formula & symmetry & theory & oxidation limit against Li [V] & reduction limit against Li [V] & capacity for Li of the first step of oxidation [mAh/g] & capacity for Li of the first step of reduction [mAh/g] \\
\hline
rock-salt LiCl & Fm-3m & r²SCAN & 4.14 & 0.00 & 632 & 0 \\